Calculated properties

r2SCAN+rVV10 gives the reaction MoF6 → MoF5* + F* at a full inhibitor layer of acetic acid (bound by AcOH → C2H3O2* + ½ H2; 7.4 per nm²), less one molecule per cell, on bare W(110) (1.48 nm² cell) a q_B(reacting W, TS) from Bader charge analysis of 0.18 e, a q_B(reacting Mo, TS) from Bader charge analysis of 2.81 e and a q_B(reacting F, TS) from Bader charge analysis of -0.71 e.